DFT results

cubic ordered Rb₀.₅Li₀.₅TaO₃ (Fm3̄m) (under 2.5 GPa) was studied in SevenNet-0+D3(BJ) (machine-learned potential), where its volume equals 12.6 Å³/atom.